Simulation summary

At the r2SCAN+rVV10 level, SiH(NMe2)3 adsorbed on hydroxylated bixbyite In2O3(111), with 3.4 bridging OH per nm² (coverage 0.56 per nm², intact) (remark: at best metastable, as a reacted form is lower in r2SCAN+rVV10) shows a shortest hydrogen bond (O-H···N, from the surface's H to the acceptor) of 1.93 Å, a largest change in Si-N bond length on adsorption of 0.022 Å, a largest change in C-N bond length on adsorption of 0.020 Å and a largest change in Si-H bond length on adsorption of 0.010 Å.

According to r2SCAN+rVV10, MeOH adsorbed on β-Si3N4(0001) with 6.0 Si-H and 6.0 NH per nm² (coverage 0.67 per nm², intact) has a shortest hydrogen bond (O-H···N, from the adsorbate's H to the acceptor) of 2.06 Å, a largest change in O-H bond length on adsorption of 0.015 Å, a largest change in C-H bond length on adsorption of 0.008 Å and a largest change in C-O bond length on adsorption of 0.001 Å.